Within TPSS, BeZn<sub>3</sub>S<sub>4</sub> (P-43m) (remark: doubtful: it includes the strain energy of another functional's geometry) is found to have an energy of mixing from BeS and ZnS in the F-43m structure of 20.36 meV/atom.